Crystal  Symmetry  System  Method  Remark  Formation energy [eV]
Hf2TiS2Se4  P-3m1  neutral Ti-on-Hf antisite, 36-atom cell, from the pure elements  PET-OMat-S (machine-learned potential)  doubtful: it includes the strain energy of another functional's geometry  0.61
Zn3GaO4  I-42m, tetragonal  neutral Ga_Zn (site 1 of 2), 32-atom cell, chemical potentials of the pure elements  r²SCAN+D4  -  0.97
Li4Ba3Bi4  C2/m  neutral Bi vacancy (6-fold site), 33-atom cell, from the pure elements  PBEsol  -  2.50
Ti2WIn  P4/mmm, tetragonal  neutral V_W, 32-atom cell, chemical potentials of the pure elements  r2SCAN  -  2.20
La2CoAl8  P4/mmm  neutral Al vacancy (site 3 of 3), 33-atom cell, from the pure elements  PET-OMat-S (machine-learned potential)  -  1.53
orthorhombic KNbO3  -  neutral Nb_K, 30-atom cell, chemical potentials of the pure elements  r2SCAN  -  3.40
ScCu8Sn3  P3m1  neutral Cu vacancy (site 3 of 4), 36-atom cell, from the pure elements  HSE06  doubtful: it includes the strain energy of another functional's geometry  0.68
LuScS2Br2  -  neutral Lu_Sc in a sheet, 36-atom cell, chemical potentials of the pure elements  HSE06  doubtful: it includes the strain energy of another functional's geometry  -0.37
Y2SiSe  P4/mmm  neutral Si vacancy, 32-atom cell, from the pure elements  SevenNet-l3i5 (machine-learned potential)  -  1.07
Ca3Cu2Zn2P4  P-3m1  neutral Zn-on-P antisite (4-fold site), 44-atom cell, from the pure elements  PET-OMat-S (machine-learned potential)  -  2.69
RuNiGaAl  Pmmm, orthorhombic  neutral V_Ga, 32-atom cell, chemical potentials of the pure elements  HSE06  doubtful: it includes the strain energy of another functional's geometry  2.47
BaSr2Ag6  P6/mmm, hexagonal  neutral Ag_i, 27-atom cell, chemical potentials of the pure elements  HSE06  doubtful: it includes the strain energy of another functional's geometry  0.66
Zr3Ti3GaSb2  P-62m, hexagonal  neutral V_Zr, 27-atom cell, chemical potentials of the pure elements  r2SCAN  -  3.23
Fr2GeP2  Ibam  neutral Ge-on-P antisite, 30-atom cell, from the pure elements  PBEsol  -  1.19
Sc4MoAl3  I4/mmm, tetragonal  neutral V_Al (8-fold site), 32-atom cell, chemical potentials of the pure elements  SevenNet-l3i5 (machine-learned potential)  -  1.24
Mo2Ir5Pt  Amm2, orthorhombic  neutral V_Ir (site 2 of 3), 32-atom cell, chemical potentials of the pure elements  r²SCAN+SOC  -  1.88
Pd6ZnBi  P4/mmm  neutral Zn vacancy, 32-atom cell, from the pure elements  PBEsol  -  2.93
MgPtPdAg  Pmmm, orthorhombic  neutral Mg_Pt, 32-atom cell, chemical potentials of the pure elements  r2SCAN  -  -0.18
CaNi3Si2  P6/mmm, hexagonal  neutral Ni_Si, 36-atom cell, chemical potentials of the pure elements  PBEsol  -  1.33
Ta3NbW8  P3m1  neutral Ta vacancy (next to 1 Nb and 7 W), 36-atom cell, from the pure elements  SevenNet-0 (machine-learned potential)  -  3.01
Hf2Ti2GeSi7  C2, monoclinic  neutral V_Si (next to 3 Hf, 5 Si and 2 Ti), 24-atom cell, chemical potentials of the pure elements  PET-OMAD-S (machine-learned potential)  -  2.44
BaCaCuBiO5  P4mm, tetragonal  neutral V_Ca, 36-atom cell, chemical potentials of the pure elements  optB88-vdW  doubtful: it includes the strain energy of another functional's geometry  8.33
Tl2Cu2GeTe4  Fmm2  neutral Te vacancy (site 2 of 2), 36-atom cell, from the pure elements  LDA  doubtful: it includes the strain energy of another functional's geometry  1.50
In3Ga2AlP6  Pm, monoclinic  neutral V_P (site 1 of 6), 24-atom cell, chemical potentials of the pure elements  PBEsol  -  2.61
Na3LuCl6  R3, rhombohedral  neutral V_Cl (site 1 of 2), 30-atom cell, chemical potentials of the pure elements  SevenNet-0 (machine-learned potential)  -  3.26
GeSi3  P-4m2, tetragonal  neutral V_Si (site 5 of 5), 48-atom cell, Si-rich growth conditions  PET-OMat-S (machine-learned potential)  -  2.48
NbMnFeAl  F-43m, cubic  neutral Al_Fe, 32-atom cell, chemical potentials of the pure elements  PBEsol  -  0.77
Mo3VS5Se3  P3m1, trigonal  neutral Vac_Mo (site 3 of 3), 36-atom cell, chemical potentials of the pure elements  SevenNet-0 (machine-learned potential)  doubtful: it includes the strain energy of another functional's geometry  4.28
Sr2LaInTe4  P2/m, monoclinic  neutral V_Sr (site 2 of 2), 32-atom cell, chemical potentials of the pure elements  r²SCAN+rVV10  -  4.17
Ca2IrCuN  P4/mmm, tetragonal  neutral V_N, 30-atom cell, chemical potentials of the pure elements  PBEsol  -  3.08
W3Mo3Al2  R32, rhombohedral  neutral Al_Mo, 32-atom cell, chemical potentials of the pure elements  HSE06  doubtful: it includes the strain energy of another functional's geometry  1.10
Zr10Si7  P-31m, trigonal  neutral V_Zr (site 1 of 3), 34-atom cell, Si-rich growth conditions  LDA  doubtful: it includes the strain energy of another functional's geometry  2.22